Calculated properties

Task: estimate the r²SCAN result for TiMnRhPt (space group F-43m).
Answer: imaginary part of the interband dielectric function at 0.5 eV 61, imaginary part of the interband dielectric function at 0.75 eV 36, imaginary part of the interband dielectric function at 1 eV 19, imaginary part of the interband dielectric function at 1.25 eV 20, imaginary part of the interband dielectric function at 1.5 eV 22 and imaginary part of the interband dielectric function at 2 eV 18

Q: What does r²SCAN give for Sr₄GeP (space group No. 123)?
A: The imaginary part of the interband dielectric function at 0.5 eV is 3.4, the imaginary part of the interband dielectric function at 0.75 eV is 0.83, the imaginary part of the interband dielectric function at 1 eV is 0.49, the imaginary part of the interband dielectric function at 1.25 eV is 1.1, the imaginary part of the interband dielectric function at 1.5 eV is 2.4 and the imaginary part of the interband dielectric function at 2 eV is 5.8.

Q: What does r2SCAN+U give for Sr₄ZnFe₃O₁₂ (space group No. 229)?
A: The imaginary part of the interband dielectric function at 0.5 eV is 13, the imaginary part of the interband dielectric function at 0.75 eV is 14, the imaginary part of the interband dielectric function at 1 eV is 7.3, the imaginary part of the interband dielectric function at 1.25 eV is 6.0, the imaginary part of the interband dielectric function at 1.5 eV is 3.7 and the imaginary part of the interband dielectric function at 2 eV is 4.8.

Task: estimate the r²SCAN result for TiV2Au (space group P42/mmc).
Answer: imaginary part of the interband dielectric function at 3 eV 16 and imaginary part of the interband dielectric function at 5 eV 7.0

Q: What does r²SCAN give for A15 V₃Au (space group No. 223)?
A: The imaginary part of the interband dielectric function at 3 eV is 17 and the imaginary part of the interband dielectric function at 5 eV is 6.9.

Q: What does r²SCAN give for Y₂Pd₉Ag (space group No. 123)?
A: The imaginary part of the interband dielectric function at 0.5 eV is 55, the imaginary part of the interband dielectric function at 0.75 eV is 30, the imaginary part of the interband dielectric function at 1 eV is 25, the imaginary part of the interband dielectric function at 1.25 eV is 20, the imaginary part of the interband dielectric function at 1.5 eV is 19 and the imaginary part of the interband dielectric function at 2 eV is 16.

Q: What does r²SCAN give for Y₃Cu₄P₄O₂ (space group No. 139)?
A: The imaginary part of the interband dielectric function at 0.5 eV is 9.8, the imaginary part of the interband dielectric function at 0.75 eV is 20, the imaginary part of the interband dielectric function at 1 eV is 9.7, the imaginary part of the interband dielectric function at 1.25 eV is 6.1, the imaginary part of the interband dielectric function at 1.5 eV is 4.7 and the imaginary part of the interband dielectric function at 2 eV is 7.9.

Task: estimate the r²SCAN result for TiPd₁₂Sb₃ (space group No. 123).
Answer: imaginary part of the interband dielectric function at 3 eV 15 and imaginary part of the interband dielectric function at 5 eV 7.4

Task: estimate the r²SCAN result for SrNiSn (space group No. 129).
Answer: imaginary part of the interband dielectric function at 0.5 eV 40, imaginary part of the interband dielectric function at 0.75 eV 11, imaginary part of the interband dielectric function at 1 eV 10, imaginary part of the interband dielectric function at 1.25 eV 8.9, imaginary part of the interband dielectric function at 1.5 eV 21 and imaginary part of the interband dielectric function at 2 eV 12

Q: What does r²SCAN give for Y₂Ir₃Cu (space group No. 166)?
A: The imaginary part of the interband dielectric function at 0.5 eV is 91, the imaginary part of the interband dielectric function at 0.75 eV is 63, the imaginary part of the interband dielectric function at 1 eV is 45, the imaginary part of the interband dielectric function at 1.25 eV is 33, the imaginary part of the interband dielectric function at 1.5 eV is 29 and the imaginary part of the interband dielectric function at 2 eV is 19.

Task: estimate the r²SCAN result for Ag₄ZnIn (space group No. 12).
Answer: imaginary part of the interband dielectric function at 0.5 eV 76, imaginary part of the interband dielectric function at 0.75 eV 37, imaginary part of the interband dielectric function at 1 eV 26, imaginary part of the interband dielectric function at 1.25 eV 19, imaginary part of the interband dielectric function at 1.5 eV 14 and imaginary part of the interband dielectric function at 2 eV 9.5

Task: estimate the r²SCAN result for La₂RuAu (space group No. 10).
Answer: imaginary part of the interband dielectric function at 3 eV 16 and imaginary part of the interband dielectric function at 5 eV 7.8